First-principles data

Within HSE06-D3(BJ)//r2SCAN+rVV10, RuO4 adsorbed on a full inhibitor layer of butyltrihydroxysilane (bound by Si(nBu)(OH)3 + H* → SiC4H11O2* + H2O; 2.8 per nm²), less one molecule per cell, on amorphous SiO2 with 4.1 OH per nm² (1.45 nm² cell) (remark: not checked against measurements; one patch of a glass that a learned potential made; the slab has a lower form) is found to have a ΔE_ads for the molecularly adsorbed state (negative = stable) of -0.67 eV.

HfI4 adsorbed on a full inhibitor layer of bis(dimethylamino)dimethylsilane (bound by SiMe2(NMe2)2 → SiC4H12N* + C2H6N*; 1.3 per nm²) on bare W(110) surface (1.48 nm² surface unit cell) was studied in optB88-vdW//r2SCAN+rVV10 (remark: not checked against measurements; it binds more strongly between the inhibitors), where its ΔE_ads for the molecularly adsorbed state (negative = stable) equals -0.69 eV.

MoO2Cl2 adsorbed on a full inhibitor layer of bis(dimethylamino)dimethylsilane (bound by SiMe2(NMe2)2 + H* → SiC4H12N* + C2H7N; 2.0 per nm²) on (0001) surface of β-Si3N4 with 6.0 OH and 6.0 NH groups per square nanometre (1.50 nm² surface unit cell) was studied in r2SCAN+rVV10 (remark: not checked against measurements; the slab has a lower form), where its ΔE_ads for the molecularly adsorbed state (negative = stable) equals -0.66 eV.

Within rev-vdW-DF2//r2SCAN+rVV10, MoCl5 adsorbed on a full inhibitor layer of ethanethiol (bound by EtSH + OH* → C2H5S* + H2O; 4.5 per nm²) on a-Al2O3 (7.2 OH/nm²) (1.11 nm² surface unit cell) (remark: not checked against measurements; one patch of a glass that a learned potential made; the slab has a lower form) is found to have a ΔE_ads for the molecularly adsorbed state (negative = stable) of -1.04 eV.

Within rev-vdW-DF2//r2SCAN+rVV10, tetrakis(dimethylamido)hafnium adsorbed on a full inhibitor layer of trichloro(propyl)silane (bound by Si(nPr)Cl3 → SiC3H7Cl* + 2 Cl*; 1.3 per nm²) on bare Ru(0001) surface (1.57 nm² surface unit cell) (remark: not checked against measurements; the inhibitors move aside, over an unknown barrier) is found to have a ΔE_ads for the molecularly adsorbed state (negative = stable) of -1.33 eV.